{"compound": "cubic double perovskite Ba2CaMoO6", "system": "(111) face", "method": "r²SCAN", "surface energy σ [J/m²]": 1.14}
{"compound": "CsNbTeO6", "space_group": "Imma", "method": "GGA-PBEsol", "net magnetic moment μ [Bohr magnetons per atom]": 0.00}
{"compound": "Mn(SeO3)(SeO4)", "space_group": "P-3", "method": "r2SCAN+U+rVV10", "bulk modulus [GPa]": 38}
{"compound": "PbHg10RuSe4S8", "space_group": "P1", "system": "(10-1) face", "method": "r2SCAN+rVV10", "surface energy σ [J/m²]": 0.37}
{"compound": "ZnPtTeO6", "space_group": "P312", "method": "r²SCAN", "G-modulus [GPa]": 63, "Young's modulus E [GPa]": 165}
{"compound": "ZrWMo", "space_group": "Imma", "system": "(211) face", "method": "GGA-PBEsol", "surface energy σ [J/m²]": 3.00}
{"compound": "Cu2Al", "space_group": "Cmcm", "method": "r²SCAN", "density ρ [g/cc]": 6.94, "formation energy with respect to competing phases [meV/atom]": 8, "cohesive energy of the solid [eV per atom]": 4.02, "D(EF) [per eV per atom]": 0.27}
{"compound": "Ta2Ga2N", "space_group": "P6_3/mmc", "method": "r²SCAN", "E_form [eV per atom]": -0.57}
{"compound": "Sr2MnAlO5", "space_group": "Ima2", "method": "SCAN", "largest atomic magnetic moment [Bohr magnetons]": 3.13, "magnetization [T]": 0.00, "energy advantage of parallel spin alignment over the best alternative arrangement [meV per magnetic atom]": -64}
{"compound": "Ba2HfZrPd4", "space_group": "P4/mmm", "method": "r²SCAN", "atomic volume [Å³ per atom]": 23.1}
{"compound": "Al4AsP3", "space_group": "P-43m", "method": "r²SCAN", "density ρ [g/cc]": 2.71, "cohesive energy of the solid [eV per atom]": 4.13}
{"compound": "Sc8InSe6S6", "space_group": "P-3m1", "method": "r²SCAN", "Wulff area fraction of the main facet family [%]": 80, "equilibrium crystal shape (ECS) flatness": 8.62, "elongation of the Wulff shape": 1}